DFT results

1. 6-atom palladium cluster adsorbed on the α-cristobalite SiO2(101) surface bearing 2.4 trimethylsiloxy and 2.4 OH groups per nm², lowest form found, unreacted with the surface: HSE06+D3(BJ)//r²SCAN+rVV10 (remark: the same calculation in r2SCAN+rVV10 missed its lab check; may include a change of the surface itself; an atom lies within the surface; rests on an intact structure that is metastable against reacting with the surface) binding energy per atom against isolated adatoms (positive if bound) 0.56 eV, energy to split into adsorbed clusters of 4 and 2 atoms 1.26 eV
2. Pt_3 adsorbed on the (2×1) O/W(110) surface with 0.50 ML O in triply coordinated sites, lowest form found, unreacted with the surface: PBEsol (remark: the same calculation in r2SCAN+rVV10 missed its lab check; rests on an intact structure that is metastable against reacting with the surface) binding energy per atom against isolated adatoms (positive if bound) 0.20 eV, energy to detach one atom as an isolated adatom 0.44 eV, energy per atom relative to the bulk metal 0.19 eV
3. 3-atom Ti cluster adsorbed on H-passivated Si(100)-2×1, one H bonded to every dimer atom, lowest form found, including any reaction with the surface: PBEsol (remark: the same calculation in r2SCAN+rVV10 missed its lab check; an atom lies within the surface; it reacts with the surface, and a lower structure may well be missing) binding energy per atom against isolated adatoms (positive if bound) 1.01 eV
4. supported cluster of 4 manganese atoms on bare β-Si3N4(0001), lowest form found, unreacted with the surface: PBEsol (remark: the same calculation in r2SCAN+rVV10 missed its lab check; its magnetic state differs between methods; the surface is metastable, as it has a lower form; the flat form isn't level) binding energy per atom against isolated adatoms (positive if bound) -0.48 eV, binding energy per atom against free atoms (positive if bound) 4.31 eV, energy to split into adsorbed clusters of 2 and 2 atoms -0.22 eV
5. Bi_3 on unpassivated Ge(100) p(2×2) (buckled-dimer reconstruction), lowest form found, unreacted with the surface: r²SCAN+rVV10 (remark: this method missed its lab check; may include a change of the surface itself) binding energy per atom against isolated adatoms (positive if bound) 0.43 eV, energy to detach one atom as an isolated adatom -0.01 eV, binding energy per atom against free atoms (positive if bound) 2.78 eV
6. 2-atom titanium cluster adsorbed on θ-TaN(0001) whose next N sites are all filled by NH, lowest form found, including any reaction with the surface: PBEsol (remark: the same calculation in r2SCAN+rVV10 missed its lab check; it reacts with the surface, and a lower structure may well be missing; an idealized termination) binding energy per atom against isolated adatoms (positive if bound) 0.15 eV, energy per atom relative to the bulk metal -1.47 eV
7. adsorbed Mn cluster of size n = 4 on Mo(110), lowest form found, unreacted with the surface: PBEsol (remark: the same calculation in r2SCAN+rVV10 missed its lab check) binding energy per atom against isolated adatoms (positive if bound) 0.36 eV, energy to detach one atom as an isolated adatom 0.57 eV, binding energy per atom against free atoms (positive if bound) 4.06 eV, energy to split into adsorbed clusters of 2 and 2 atoms 0.70 eV
8. a 4-atom Bi cluster on bare GaAs(110), lowest form found, unreacted with the surface: rev-vdW-DF2 (remark: the same calculation in r2SCAN+rVV10 missed its lab check) binding energy per atom against isolated adatoms (positive if bound) 0.75 eV, energy to detach one atom as an isolated adatom 1.67 eV, binding energy per atom against free atoms (positive if bound) 2.79 eV, energy to split into adsorbed clusters of 2 and 2 atoms 1.82 eV
9. Pt_n (n = 6) on bare rutile-phase TiO2(110), lowest form found, unreacted with the surface: r²SCAN+rVV10 (remark: this method missed its lab check; depends on the slab's thickness) binding energy per atom against isolated adatoms (positive if bound) 1.78 eV, energy to detach one atom as an isolated adatom 2.13 eV, energy per atom relative to the bulk metal 1.76 eV, binding energy per atom against free atoms (positive if bound) 4.35 eV, energy to split into adsorbed clusters of 4 and 2 atoms 2.71 eV, energy to split into adsorbed clusters of 3 and 3 atoms 2.71 eV
10. Sb_2 cluster on the bare TiSi2(001) surface of the C54 phase, lowest form found, including any reaction with the surface: RPBE (remark: the same calculation in r2SCAN+rVV10 missed its lab check; it reacts with the surface, and a lower structure may well be missing; the thin slab distorts; the surface is metastable, as it has a lower form) binding energy per atom against isolated adatoms (positive if bound) -0.39 eV, binding energy per atom against free atoms (positive if bound) 3.02 eV
11. a 3-atom Mg cluster on monolayer MoTe2, lowest form found, unreacted with the surface: rev-vdW-DF2 (remark: the same calculation in r2SCAN+rVV10 missed its lab check) binding energy per atom against isolated adatoms (positive if bound) 0.25 eV, energy to detach one atom as an isolated adatom 0.50 eV, energy per atom relative to the bulk metal 0.83 eV, binding energy per atom against free atoms (positive if bound) 0.55 eV
12. Pt_6 cluster on monolayer MoSe2, lowest form found, unreacted with the surface: HSE06+D3(BJ)//r²SCAN+rVV10 (remark: the same calculation in r2SCAN+rVV10 missed its lab check; the program warned about an electronic state) binding energy per atom against isolated adatoms (positive if bound) 0.79 eV, binding energy per atom against free atoms (positive if bound) 3.74 eV, energy to split into adsorbed clusters of 4 and 2 atoms 1.95 eV
13. 4-atom magnesium nucleus on the clean InP(110) surface, lowest form found, unreacted with the surface: r²SCAN+rVV10 (remark: this method missed its lab check; the intact adatom is only metastable; a much lower form may have been missed; rests on an intact structure that is metastable against reacting with the surface; the flat form isn't level) binding energy per atom against isolated adatoms (positive if bound) -0.19 eV
14. 3-atom palladium nucleus on the clean TaC(100) surface, lowest form found, unreacted with the surface: PBEsol (remark: the same calculation in r2SCAN+rVV10 missed its lab check) binding energy per atom against isolated adatoms (positive if bound) 0.40 eV, energy to detach one atom as an isolated adatom 0.57 eV, energy per atom relative to the bulk metal 0.33 eV, binding energy per atom against free atoms (positive if bound) 4.11 eV
15. a 2-atom Al cluster on monolayer 1T-SnS2, lowest form found, unreacted with the surface: HSE06+D3(BJ)//r²SCAN+rVV10 (remark: the same calculation in r2SCAN+rVV10 missed its lab check; the intact adatom is only metastable; rests on an intact structure that is metastable against reacting with the surface; the program warned about an electronic state) binding energy per atom against isolated adatoms (positive if bound) 0.14 eV, energy to detach one atom as an isolated adatom 0.28 eV